Computed values

Task: estimate the r2SCAN and HSE06 result for CuTiF6 (P-1, no. 2).
Answer: wavenumber of the most intense infrared band 515 cm-1, I_IR of the strongest band 1099 km/mol, infrared intensity sum 3933 km/mol and highest infrared-active longitudinal optical mode frequency 756 cm-1

Q: What does r2SCAN+U and HSE06 give for Sr4Mn3O8Cl2 (I4/mmm, no. 139)?
A: The wavenumber of the most intense infrared band is 523 cm-1, the I_IR of the strongest band is 4212 km/mol, the infrared intensity sum is 16960 km/mol and the highest infrared-active longitudinal optical mode frequency is 707 cm-1.

Q: What does r²SCAN give for TaPtAl (F-43m, no. 216)?
A: The wavenumber of the most intense infrared band is 182 cm-1, the I_IR of the strongest band is 602 km/mol, the infrared intensity sum is 786 km/mol and the highest infrared-active longitudinal optical mode frequency is 296 cm-1.

Task: estimate the r²SCAN result for Zn2SnSiN4 (I-4, no. 82).
Answer: wavenumber of the most intense infrared band 608 cm-1, I_IR of the strongest band 2015 km/mol, infrared intensity sum 7636 km/mol and highest infrared-active longitudinal optical mode frequency 882 cm-1